Simulation summary

* thermal atomic layer deposition of Ni₂Si by sequential exposure to Ni(PF₃)₄, Si₂Cl₆ and H₂ on the Ni-terminated (100) surface of δ-Ni₂Si (lattice parameters b < a < c), doses: 10 Pa for 2 s then 100 Pa for 10 s then 100 Pa for 10 s, with 5 s purges: a mean-field microkinetic model on RPBE//rev-vdW-DF2 (worse than guessing on published processes) (remark: this model missed its lab check; growth from the precursor alone may be false; no growth of Ni2Si; that may be false, as this functional puts deposition too far uphill) net Ni growth per cycle at 400 °C 0.00 atoms/nm², net Si growth per cycle at 400 °C 0.00 atoms/nm²
* thermal ALD of NiSi2 on Si-terminated NiSi2(111) from NiCp(NO), then SiH4, doses: 10 Pa for 2 s then 100 Pa for 10 s, with 5 s purges: a mean-field microkinetic model on r2SCAN+rVV10//rev-vdW-DF2 (worse than guessing on published processes) (remark: this model missed its lab check; growth from the precursor alone may be false; the model has no sink for the precursor's carbon, so any that stays limits growth; saturation is unsure, as dense layers rebuild the surface; no growth of NiSi2, with solid Si3N4 favoured; that may be false, as this functional puts deposition too far uphill) net Ni growth per cycle at 100 °C 0.00 atoms/nm², net Si growth per cycle at 100 °C 0.00 atoms/nm²
* NiSi grown by thermal ALD on Ni/Si-terminated NiSi(111) with sequential pulses of Ni(Me-AMD)2 and then SiH₃N(CH₃)₂, doses: 10 Pa for 2 s then 100 Pa for 10 s, with 5 s purges, Me-amd: N,N'-dimethylacetamidinate: a mean-field microkinetic model on optB88-vdW//rev-vdW-DF2 (worse than guessing on published processes) (remark: this model missed its lab check; growth from the precursor alone may be false; the precursor already loosens a ligand as it lands; the model has no sink for the precursor's carbon, so any that stays limits growth; saturation is unsure, as dense layers rebuild the surface; self-limited growth, off the film's composition, with solid C favoured; the amount may depend on the film's assumed reach; growth that counts as self-limited may still rise with the dose) net Ni growth per cycle at 300 °C 27 atoms/nm², net Si growth per cycle at 300 °C 54 atoms/nm²